DFT results

When a sheet of NbS2 (space group P-6m2) (3 layers) is calculated with v2-sregTM, the density of states within about 0.2 eV of the Fermi level is 0.916 states/eV per atom.